- the reaction CCC* → C2* + C* on Al/Ru-terminated RuAl(110): rev-vdW-DF2 (remark: this method missed its lab check) activation barrier relative to the adsorbed reactant 1.00 eV
- dissociation of adsorbed SiH2Cl2 into adsorbed SiH2Cl and adsorbed Cl on the Si-terminated (011) surface of PtSi (b < a < c setting) precovered with 17.7 Pt per nm², 1.58 nm² surface supercell: r2SCAN+rVV10//rev-vdW-DF2 (remark: the same calculation in rev-vdW-DF2 missed its lab check on clean surfaces' barriers; an adsorbed state may be short-lived; it may split as it lands; the path may rise further; only an estimate, as no saddle converged; further bonds break past the saddle) activation barrier relative to the adsorbed reactant 0.15 eV
- dissociation of adsorbed SiH3Cl into adsorbed SiH2Cl and adsorbed H on the Si-terminated (011) surface of IrSi (b < a < c setting) precovered with 8.9 Cl per nm², 1.57 nm² surface supercell: RPBE//rev-vdW-DF2 (remark: the saddle has no imaginary mode on a rigid slab; DFT didn't follow the whole path; the reactant is unbound in this method, so this means little) activation barrier relative to the adsorbed reactant 1.50 eV
- the reaction cyclo[CH2CH2CH2CH2CH2CH2CH2CH2]* → cyclo[CH2CH2CH2CH2CH2CH2CH2CH]* + H* on Al/Cu-terminated θ-CuAl2(101): rev-vdW-DF2 (remark: this method missed its lab check) activation barrier relative to the adsorbed reactant 1.53 eV, E_a,app (from the gas-phase reactant) 1.03 eV
- cleavage of SiH4* into SiH3* + H* on a NiSi2(111) slab terminated by Si and pre-covered by 5.2 CH2CHCH2 per nm², 1.15 nm² surface supercell: r2SCAN+rVV10//rev-vdW-DF2 (remark: the same calculation in rev-vdW-DF2 missed its lab check on clean surfaces' barriers; the surface itself rearranges; the layer has a lower arrangement that the search missed; the search may have missed a lower arrangement of the layer) activation barrier relative to the adsorbed reactant 1.38 eV, E_a,rev (from separately adsorbed products) 2.24 eV
- SiI3CH3* fragmentation step giving CH3* + SiI3* on a Ti5Si3(0001) slab with an Si/Ti mixed termination: optB88-vdW//rev-vdW-DF2 (remark: the same calculation in rev-vdW-DF2 missed its lab check; the program warned about an electronic state; it probably has a faster way to split; only an estimate, as no saddle converged; further bonds break past the saddle) activation barrier relative to the adsorbed reactant 0.48 eV, E_a,app (from the gas-phase reactant) -1.36 eV
- reaction CNH2* → NH2* + C* on Al-terminated D023-ZrAl3(110): r2SCAN+rVV10//rev-vdW-DF2 (remark: the same calculation in rev-vdW-DF2 missed its lab check) activation barrier relative to the adsorbed reactant 0.62 eV
- SiH2I2* → SiH2I* + I* on the Ni-terminated δ-Ni2Si(100) surface (b < a < c setting) with 5.7 Cl/nm² preadsorbed, 1.05 nm² surface supercell: optB88-vdW//rev-vdW-DF2 (remark: the same calculation in rev-vdW-DF2 missed its lab check on clean surfaces' barriers; an adsorbed state may be short-lived; it may split as it lands) activation barrier relative to the adsorbed reactant 0.43 eV
- reaction AlH(CH3)2* → AlH(CH3)* + CH3* on Al/Co-terminated CoAl(110) precovered with 6.6 CH3 per nm², 0.91 nm² surface supercell: r2SCAN+rVV10//rev-vdW-DF2 (remark: the same calculation in rev-vdW-DF2 missed its lab check on clean surfaces' barriers; the layer rearranges into a higher form than its reference, and a lower one may exist; the saddle has no imaginary mode on a rigid slab; the energy of spin polarization is rev-vdW-DF2's; the slab's lower magnetic state isn't used) activation barrier relative to the adsorbed reactant 1.12 eV, E_a,rev (from separately adsorbed products) 0.82 eV
- reaction Ru(C6H6)(tmm)* → Ru(tmm)* + C6H6* on Ru(0001) precovered with 7.5 CO per nm², 1.59 nm² cell, tmm: trimethylenemethane: rev-vdW-DF2 (remark: this method missed its lab check on clean surfaces' barriers; DFT didn't follow the whole path) activation barrier relative to the adsorbed reactant 1.04 eV
- decomposition of adsorbed Rh(acac)3 to adsorbed Rh(acac)2 and adsorbed acetylacetonate on the rhodium (111) surface precovered with 11.4 aluminum atoms per square nanometer, 1.57 nm² cell, acac: acetylacetonate: optB88-vdW//rev-vdW-DF2 (remark: the same calculation in rev-vdW-DF2 missed its lab check on clean surfaces' barriers; the surface itself rearranges; the layer has a lower arrangement that the search missed; the barrier may be far too high, as the path may not begin at the reactant's lowest pose; the search may have missed a lower arrangement of the layer; the path may rise further; only an estimate, as no saddle converged; further bonds break past the saddle) activation barrier relative to the adsorbed reactant 3.10 eV
- the reaction MoHCp(CO)3* → MoH(cyclo[CCHCHCHCH])(CO)3* + H* on Mo(110) precovered with 11.4 H per nm², 1.75 nm² cell: rev-vdW-DF2 (remark: this method missed its lab check on clean surfaces' barriers; it may split as it lands; the barrier may be far too high, as the path may not begin at the reactant's lowest pose) activation barrier relative to the adsorbed reactant 1.89 eV
- reaction Ti(N(CH3)2)2Cl2* → Ti(N(CH3)2)2Cl* + Cl* on Al-terminated γ-TiAl(110) precovered with 5.8 C2H5 per nm², 1.37 nm² surface supercell: r2SCAN+rVV10//rev-vdW-DF2 (remark: the same calculation in rev-vdW-DF2 missed its lab check on clean surfaces' barriers; the surface itself rearranges; the barrier may be too high, as the path starts above the reactants' lowest state; the energy of spin polarization is rev-vdW-DF2's; the program warned about an electronic state; the layer rearranges into a higher form than its reference, and a lower one may exist; may include a further rebuilding of the surface; the slab's lower magnetic state isn't used) activation barrier relative to the adsorbed reactant 1.06 eV
- SiIOCH3* → SiOCH3* + I* on Si-terminated HfSi(210) (b < c < a): r2SCAN+rVV10//rev-vdW-DF2 (remark: the same calculation in rev-vdW-DF2 missed its lab check) activation barrier relative to the adsorbed reactant 0.13 eV
- the reaction HCHO* → HCO* + H* on Ir(111) precovered with 2.9 PF3 per nm², 1.03 nm² cell: optB88-vdW//rev-vdW-DF2 (remark: the same calculation in rev-vdW-DF2 missed its lab check on clean surfaces' barriers; the saddle is mainly another motion than the bond's breaking) activation barrier relative to the adsorbed reactant 0.15 eV, E_a,rev (from separately adsorbed products) 0.72 eV
- surface step H2* → 2 H* over mixed Ni/Si-terminated NiSi(111) carrying 6.9 Cl per nm², 1.16 nm² surface supercell: r2SCAN+rVV10//rev-vdW-DF2 (remark: the same calculation in rev-vdW-DF2 missed its lab check on clean surfaces' barriers; DFT didn't follow the whole path) activation barrier relative to the adsorbed reactant 0.49 eV, E_a,app (from the gas-phase reactant) 0.42 eV
- reaction Co(tmeda)Cl* → CoCl* + tmeda* on Co/Si-terminated CoSi2(110), tmeda: tetramethylethylenediamine: optB88-vdW//rev-vdW-DF2 (remark: the same calculation in rev-vdW-DF2 missed its lab check; DFT didn't follow the whole path) activation barrier relative to the adsorbed reactant 0.87 eV
- chlorine transfer to the surface (SiCl4* → SiCl3* + Cl*) on tetragonal WSi2(112) with Si termination and an initial Cl adatom density of 8.0 nm⁻², 1.24 nm² surface supercell: RPBE//rev-vdW-DF2 (remark: the surface itself rearranges; the layer has a lower arrangement that the search missed; the barrier may be too high, as the path starts above the reactants' lowest state; the layer rearranges into a higher form than its reference, and a lower one may exist; may include a further rebuilding of the surface; the reactant is unbound in this method, so this means little) activation barrier relative to the adsorbed reactant 4.51 eV
- the reaction Al(N(CH3)2)2(Cp)* → Al(N(CH3)2)(Cp)* + N(CH3)2* on Al/Ir-terminated IrAl(110): rev-vdW-DF2 (remark: this method missed its lab check; an adsorbate's ring lies on the surface, and has nearly left its metal) activation barrier relative to the adsorbed reactant 1.11 eV
- reaction Hf(cyclo[CCHCHCHCH])(CH3)2(Cp)* → Hf(CH3)2(Cp)* + cyclo[CCHCHCHCH]* on Hf/N-terminated HfN(100): RPBE//rev-vdW-DF2 (remark: a much lower path may exist) activation barrier relative to the adsorbed reactant 1.93 eV
- the reaction Co(acac)2* → Co(acac)* + acac* on Co/Si-terminated CoSi(100) precovered with 3.8 I per nm², 1.56 nm² cell, acac: acetylacetonate: optB88-vdW//rev-vdW-DF2 (remark: the same calculation in rev-vdW-DF2 missed its lab check on clean surfaces' barriers; a pose with a barely broken bond is lower; an adsorbed state may be short-lived; the surface itself rearranges; the search may have missed a lower arrangement of the layer; a lower path may have been missed; only an estimate, as no saddle converged) activation barrier relative to the adsorbed reactant 0.37 eV
- reaction Al(N(CH3)2)2(dmap)* → Al(N(CH3)2)2* + dmap* on Al/Cu-terminated η2-CuAl(001) (axes b < c < a), dmap: 1-dimethylamino-2-propoxide: rev-vdW-DF2 (remark: this method missed its lab check; the barrier may be too low, as DFT didn't follow the whole path) activation barrier relative to the adsorbed reactant 1.00 eV, E_a,app (from the gas-phase reactant) -2.33 eV
- SiHCl3* → SiCl3* + H* on Si-terminated C54-TiSi2(111) with preadsorbed CH3 at 8.8 nm⁻², 1.36 nm² surface supercell: RPBE//rev-vdW-DF2 (remark: the surface itself rearranges; the barrier may be too high, as the path starts above the reactants' lowest state; the layer rearranges into a higher form than its reference, and a lower one may exist; may include a further rebuilding of the surface; a lower path, on which other bonds change too, may exist; the barrier may be too low, as DFT didn't follow the whole path; the reactant is unbound in this method, so this means little) activation barrier relative to the adsorbed reactant 1.94 eV
- CCHCHCHC* → CCHCCHC* + H* on Si-terminated TiSi(210) (b < c < a): RPBE//rev-vdW-DF2 activation barrier relative to the adsorbed reactant 1.25 eV
- dissociation of adsorbed SiH2Cl2 into adsorbed SiHCl2 and H on the F-covered, Si-terminated Mo3Si(110) surface (14.8 F nm⁻²), 1.35 nm² surface supercell: rev-vdW-DF2 (remark: this method missed its lab check on clean surfaces' barriers; the surface itself rearranges; the layer rearranges into a lower form than its reference; it may split as it lands; the layer has a lower arrangement that the search missed; counts from the reactant's rearranged layer; may include a further rebuilding of the surface) activation barrier relative to the adsorbed reactant 1.47 eV
- F atom transfer from adsorbed SiH2F2 to the Si-terminated Mo5Si3(110) surface, leaving SiH2F*: optB88-vdW//rev-vdW-DF2 (remark: the same calculation in rev-vdW-DF2 missed its lab check; it probably has a faster way to split) activation barrier relative to the adsorbed reactant 1.42 eV, E_a,app (from the gas-phase reactant) 0.33 eV
- the reaction SiBrI3* → SiBrI2* + I* on Mo/Si-terminated tetragonal MoSi2(110): r2SCAN+rVV10//rev-vdW-DF2 (remark: the same calculation in rev-vdW-DF2 missed its lab check; the barrier may be too low, as DFT didn't follow the whole path) activation barrier relative to the adsorbed reactant 0.32 eV, E_a,app (from the gas-phase reactant) -2.72 eV
- dissociation of adsorbed CH2CH to adsorbed CH2 and CH on Sc/Si-terminated ScSi(010) (c < a < b setting): rev-vdW-DF2 (remark: this method missed its lab check) activation barrier relative to the adsorbed reactant 1.62 eV
- reaction Mo(NH3)Cp2* → MoCp2* + NH3* on Mo/N-terminated β-Mo2N(001): RPBE//rev-vdW-DF2 (remark: an adsorbate's ring lies on the surface, and has nearly left its metal; the barrier may be far too high, as the path may not begin at the reactant's lowest pose) activation barrier relative to the adsorbed reactant 0.23 eV
- F atom transfer from adsorbed AlH2F to the Al-terminated Ni2Al3(10-11) surface, leaving AlH2*: RPBE//rev-vdW-DF2 activation barrier relative to the adsorbed reactant 0.36 eV, E_a,app (from the gas-phase reactant) -1.50 eV
- reaction Ti(NH3)CpCl2* → Ti(NH3)CpCl* + Cl* on N/Ti-terminated TiN(100): rev-vdW-DF2 (remark: this method missed its lab check) activation barrier relative to the adsorbed reactant 0.20 eV
- reaction AlCpCl2* → AlCl2* + (Cp)* on Al-terminated NiAl(100): r2SCAN+rVV10//rev-vdW-DF2 (remark: the same calculation in rev-vdW-DF2 missed its lab check; an adsorbate's ring lies on the surface, and has nearly left its metal; the top lies below the separated reactants or products) activation barrier relative to the adsorbed reactant -0.06 eV